[PET-OMat-S (machine-learned potential)] MnFeNi2 in I-4m2 (remark: not the ground state): Hill shear modulus = 92.56 GPa, Hill Young's modulus EH = 174.8 GPa, elastic constant C11 = 147.7 GPa, elastic constant C12 = 49.81 GPa, elastic constant C13 = 4.91 GPa, elastic constant C33 = 87.79 GPa
[PBEsol] YNaOS in P3m1: unit-cell edge length a = 4.262 Å, c = 6.326 Å, volumetric mass density = 2.670 g/cm³, average nearest-neighbour interatomic distance = 2.261 Å, shortest interatomic distance d_min = 1.936 Å